Calculations on tetragonal Zn2Ni4CoSi8 (I-4m2) with r2SCAN yield an electrical resistivity of a square nanowire 8 nm wide at 300 K (r2SCAN) of 23.1 μΩ-cm.

Calculations on TbBeGeH (P4/nmm) with r2SCAN yield an electrical resistivity of a square nanowire 8 nm wide at 300 K (r2SCAN) of 109.6 μΩ-cm.

With r2SCAN, we obtain for HoCo2B2 (I4/mmm) an electrical resistivity of a square nanowire 8 nm wide at 300 K (r2SCAN) of 20.7 μΩ-cm.

Calculations on Tb2MgNi6Al8Si (Cmmm) with r2SCAN yield an electrical resistivity of a square nanowire 8 nm wide at 300 K (r2SCAN) of 13.1 μΩ-cm.